Al2Pd9Ti in P4/mmm, tetragonal, lithium-on-palladium substitution (LiPd) (site 3 of 4), on 1 of 36 sublattice sites / r²SCAN / DOS within ~0.4 eV of EF: 0.525 states/eV per atom
Co4Pd2Ni in R3m / r²SCAN / DOS within ~0.4 eV of EF: 0.966 states/eV per atom / spin polarization P close to the Fermi level: -68.44 % / maximum spin magnetic moment on a single atom: 2.037 μ_B
Pt5ZrAs in P4/mmm, tetragonal, neutral zirconium monovacancy (VZr), 28-atom supercell / r²SCAN / DOS within ~0.4 eV of EF: 0.269 states/eV per atom
GaCrMg14 in P-6m2, hexagonal / r2SCAN+rVV10 / DOS within ~0.4 eV of EF: 0.343 states/eV per atom / spin polarization P close to the Fermi level: -6.09 % / maximum spin magnetic moment on a single atom: 4.228 μ_B
Ti7CN6 in C2/m, monoclinic, neutral titanium monovacancy (VTi) (site 3 of 4), 42-atom supercell / GGA-PBEsol / DOS within ~0.4 eV of EF: 0.323 states/eV per atom
YFeB in P4/nmm, neutral Y vacancy, 24-atom cell / HSE / DOS within ~0.4 eV of EF: 0.434 states/eV per atom / spin polarization P close to the Fermi level: -6.92 % / total magnetization of the cell: 11.43 μ_B / maximum spin magnetic moment on a single atom: 1.973 μ_B
Ga8InZn6 in R-3, rhombohedral / GGA-PBEsol / DOS within ~0.4 eV of EF: 0.339 states/eV per atom
RhBaF6 in R-3m, rhombohedral, oxygen-on-fluorine substitution (OF), x_O = 8.33% / AM05 / DOS within ~0.4 eV of EF: 0.599 states/eV per atom / spin polarization P close to the Fermi level: -32.40 % / total magnetization of the cell: 1.332 μ_B / maximum spin magnetic moment on a single atom: 0.544 μ_B
WNi3 in Pm-3m, cubic / TM / DOS within ~0.4 eV of EF: 1.320 states/eV per atom / spin polarization P close to the Fermi level: 31.74 % / maximum spin magnetic moment on a single atom: 0.673 μ_B
Fe13Si3 in Pm-3m, cubic / GGA-PBEsol / DOS within ~0.4 eV of EF: 0.949 states/eV per atom / spin polarization P close to the Fermi level: 17.64 % / maximum spin magnetic moment on a single atom: 2.446 μ_B
Cu8Au2Si in C2/m, monoclinic / HISS / DOS within ~0.4 eV of EF: 0.223 states/eV per atom
AlMoTa2N2 in P4/nmm, tetragonal, neutral nitrogen monovacancy (VN) (next to 1 Al and 5 Ta), 48-atom supercell / HSE / DOS within ~0.4 eV of EF: 0.264 states/eV per atom
AlPt3 in P4/mbm, tetragonal / WC / DOS within ~0.4 eV of EF: 0.529 states/eV per atom
SnPtLu in P31m, trigonal, neutral tin-on-platinum antisite defect (SnPt) (next to 3 Lu and 6 Sn), 27-atom supercell / r²SCAN / DOS within ~0.4 eV of EF: 0.291 states/eV per atom
RuLa in P63/mmc, hexagonal, neutral xenon in an interstitial position (Xe_i), 32-atom supercell / HSE (remark: doubtful) / DOS within ~0.4 eV of EF: 0.443 states/eV per atom
Rh2Ti2La in I4/mmm, tetragonal, lutetium-on-lanthanum substitution (LuLa), on 1 of 5 sublattice sites / GGA-PBEsol / DOS within ~0.4 eV of EF: 0.893 states/eV per atom
Ru2Al3 in I4/mmm / r2SCAN+rVV10 / DOS within ~0.4 eV of EF: 0.295 states/eV per atom
Al2IrO6 in P42/mnm, tetragonal, zinc-on-aluminum substitution (ZnAl), on 1 of 8 sublattice sites / OFR2 / DOS within ~0.4 eV of EF: 0.447 states/eV per atom
PtCo6Ir in P-6m2, hexagonal / HSEsol (remark: doubtful: the run may have ended in a false, metastable or unconverged electronic or spin state) / DOS within ~0.4 eV of EF: 0.338 states/eV per atom / spin polarization P close to the Fermi level: -48.99 % / maximum spin magnetic moment on a single atom: 2.238 μ_B
Ga4Pd4Y3 in C2/m, monoclinic, tin-on-gallium substitution (SnGa), on 1 of 12 sublattice sites / GGA-PBEsol / DOS within ~0.4 eV of EF: 0.552 states/eV per atom
Ir5Mo4Mg in P4/mmm, tetragonal, neutral magnesium monovacancy (VMg), 40-atom supercell / r²SCAN / DOS within ~0.4 eV of EF: 0.664 states/eV per atom
Nb3ZrCN3 in P3m1, trigonal, neutral carbon-on-nitrogen antisite defect (CN) (site 1 of 3), 32-atom supercell / GGA-PBEsol / DOS within ~0.4 eV of EF: 0.380 states/eV per atom
Al3MoNb2N6 in P3m1, trigonal / r2SCAN+rVV10 / DOS within ~0.4 eV of EF: 0.453 states/eV per atom
BaCa2Au2 in I4/mmm, Cd substituting for Au, 1 in 10 / GGA-PBEsol / DOS within ~0.4 eV of EF: 0.813 states/eV per atom
Pt7Cu5 in C2 / HSE / DOS within ~0.4 eV of EF: 0.578 states/eV per atom
MnP-type VS / MS-B86bl / DOS within ~0.4 eV of EF: 0.811 states/eV per atom
MoNb2Zr3N6 in P-6m2, hexagonal, neutral nitrogen monovacancy (VN) (site 2 of 3), 48-atom supercell / SG4 / DOS within ~0.4 eV of EF: 0.458 states/eV per atom
InCdSr4Si2 in Pmm2, orthorhombic / r²SCAN / DOS within ~0.4 eV of EF: 0.543 states/eV per atom
Hf3ZnGa3 in C2/m, Cd substituting for Ga (next to 1 Ga, 5 Hf and 3 Zn), 1 in 18 / DFT-LDA / DOS within ~0.4 eV of EF: 0.522 states/eV per atom
Zn4Pt2Ba in P42/mnm, tetragonal, gold-on-platinum substitution (AuPt), on 1 of 8 sublattice sites / OFR2 / DOS within ~0.4 eV of EF: 0.311 states/eV per atom
ordered Sn0.5Ge0.2Si0.3 in Imm2, orthorhombic / HISS / DOS within ~0.4 eV of EF: 0.034 states/eV per atom
Cd4SnS3Te2 in Cm, neutral Cd vacancy (site 2 of 4), 30-atom cell / GGA-PBEsol / DOS within ~0.4 eV of EF: 0.242 states/eV per atom